{"formula": "Sc2Zr2CoNiZn2", "sg": "I4mm", "case": "at 2 GPa", "xc": "r²SCAN+SOC", "remark": "doubtful: the average over energy may be far from the value at the Fermi level itself, and can even change the other way", "N(E) within ~0.2 eV of EF [states/eV per atom]": 0.753}
{"formula": "Cd2SnS3", "sg": "P-3m1", "xc": "PET-OMAD-S (machine-learned potential)", "C44 [GPa]": 33.52, "ν_VRH": 0.321, "polycrystalline longitudinal elastic wave velocity vl [km s⁻¹]": 4.319, "transverse elastic wave velocity in the polycrystal [km s⁻¹]": 2.220, "θD^el [K]": 268.5}
{"formula": "Ba2ZrTaO6", "sg": "Fm-3m", "xc": "mBEEF", "volume [Å³ per atom]": 14.3}
{"formula": "ordered Mg0.5Zn1.5OS", "sg": "C2", "xc": "LDA", "volume [Å³ per atom]": 15.1}
{"formula": "Ti2AlN", "sg": "P63/mmc", "xc": "PET-OMat-S (machine-learned potential)", "volume [Å³ per atom]": 13.3}
{"formula": "V4C3", "sg": "Cmmm", "xc": "vdW-DF-cx", "N(E) within ~0.2 eV of EF [states/eV per atom]": 0.603}
{"formula": "PtPd2", "sg": "P-3m1", "case": "+3% biaxial (0001) strain at constant perpendicular cell length", "xc": "HSE12s", "N(E) within ~0.2 eV of EF [states/eV per atom]": 1.259, "average Fermi velocity [10⁵ m/s]": 3.748, "energy relative to the unstrained structure [meV atom⁻¹]": 33.94, "mean in-plane normal stress in the tension-positive convention [GPa]": 11.19}
{"formula": "BiGaO3", "sg": "Cm", "case": "at 12 GPa", "xc": "r²SCAN", "volume [Å³ per atom]": 11.7}
{"formula": "Ca2AgIn", "sg": "Fm-3m", "xc": "HSE", "volume [Å³ per atom]": 27.5}
{"formula": "HfNb2S6", "sg": "P-31m", "xc": "r²SCAN", "theoretical bandgap [eV]": 0.00}
{"formula": "In5NP4", "sg": "R3m", "case": "uniaxial [0001] strain of -3%", "xc": "HISS", "theoretical bandgap [eV]": 0.52}
{"formula": "ordered Cs0.25K0.25Rb0.5MgBi", "sg": "I4mm", "case": "lattice parameters set to CsKRb2Mg4Sb4 values", "xc": "HSE", "theoretical Eg^dir [eV]": 1.108}
{"formula": "YIn2GaO6", "sg": "P-6m2", "xc": "r²SCAN+rVV10", "theoretical bandgap [eV]": 1.99}
{"formula": "ReFe4", "sg": "I4/mmm", "xc": "GGA-PBEsol", "net magnetic moment μ [μB per atom]": 1.76}
{"formula": "ordered Bi2AsTe0.5Se1.5", "sg": "Cm", "xc": "HSE", "theoretical Eg^dir [eV]": 0.474}
{"formula": "ordered Sn0.5Ge0.5C2", "sg": "P3m1", "xc": "HSE", "theoretical bandgap [eV]": 0.00}